Task: estimate the PET-OMat-S (machine-learned potential) result for a (11-20)-oriented surface of NiPd3Co2 [P3m1, trigonal] (3.9 Å film).
Answer: E_surf 1.80 J/m²

Q: What does r2SCAN+SOC give for a (1 1 1)-oriented surface of Ga3Mg [Pm-3m, cubic] (11.9 Å film)?
A: The E_surf is 0.51 J/m².

Task: estimate the HSEsol result for a (1 1 0)-oriented surface of ThSe [Pm-3m, cubic] (15.3 Å film) (remark: doubtful: it includes the strain energy of another functional's geometry).
Answer: E_surf 1.26 J/m²

Task: estimate the GAM result for a (1 0 0)-oriented surface of TaHf2Ge2 [P4/mbm, tetragonal] (10.3 Å film) (remark: doubtful: it includes the strain energy of another functional's geometry).
Answer: E_surf 2.67 J/m²

Task: estimate the HSE06 result for a (1 0 0)-oriented surface of Rh5Ta4 [I4/mmm, tetragonal] (12.6 Å film) (remark: doubtful: it includes the strain energy of another functional's geometry).
Answer: E_surf 2.77 J/m²

Q: What does PBEsol give for the (001) surface of FeSi2 [P4/mmm] (10.2 Å film)?
A: The E_surf is 2.30 J/m².

Q: What does PET-OMat-S (machine-learned potential) give for a (1 1 0)-oriented surface of RhCrTi2 [P4/mmm, tetragonal] (8.5 Å film)?
A: The E_surf is 2.15 J/m².

Task: estimate the SCAN+rVV10 result for a (1 0 0)-oriented surface of Al2InAs3 [Cmc2_1, orthorhombic] (12.3 Å film) (remark: doubtful: it includes the strain energy of another functional's geometry).
Answer: E_surf 0.84 J/m²

Q: What does LDA give for a (0 1 0)-oriented surface of Sc3SiTe2 [C2/m, monoclinic] (6.0 Å film) (remark: doubtful: it includes the strain energy of another functional's geometry)?
A: The E_surf is 1.62 J/m².

Q: What does r2SCAN give for a (11-20)-oriented surface of ordered Sr0.5Ca0.5AuGa [P-3m1, trigonal] (4.6 Å film)?
A: The E_surf is 0.87 J/m².

Task: estimate the PBEsol result for a (0 0 1)-oriented surface of Ag2Pd3S [P4_132, cubic] (3.6 Å film).
Answer: E_surf 1.21 J/m²

Q: What does r2SCAN+SOC give for a (0 0 1)-oriented surface of NbScGe [I4/mmm, tetragonal] (7.4 Å film)?
A: The E_surf is 1.00 J/m².